First-principles data

r2SCAN with independent particles and HSE06's gap, at 589 nm run on K2Cr4O13 (C2), gap: HSE06, wavelength: 589, thickness: 500 finished: real part of the refractive index at 589 nm (provided the direct gap exceeds the photon energy) = 1.99, refractive-index anisotropy Δn at 589 nm (when below the direct energy gap) = 0.095
r2SCAN+rVV10 with independent particles and HSE06's gap, at 589 nm run on InSn2I4Cl (Fmm2), gap: HSE06, wavelength: 589, thickness: 500 finished: real part of the refractive index at 589 nm (provided the direct gap exceeds the photon energy) = 3.03, refractive-index anisotropy Δn at 589 nm (when below the direct energy gap) = 0.316